Simulation summary

formula	space group	system	theory	distance from Ag to O (the 6 nearest O) [Å]	stretching force constant between Ag and O (the 6 nearest O) [eV/Å²]
ZnInGaO4 (IGZO)	No. 160	Ag at the In position (AgIn), ordered configuration, charge state 0, spin S = 2/2	DFT-HSE06	2.20	3.9